Calculated properties

We ran r²SCAN on an yttrium dopant on a scandium site (Y_Sc) in Lu2ScAlO6 (space group C2/m) (1/4 substitution) and found that its substitution energy is 1.1 eV.